DFT results

rhombohedral double perovskite Ba2BiTaO6, at 4 GPa; PBEsol; volume per atom 15.2 Å^3/atom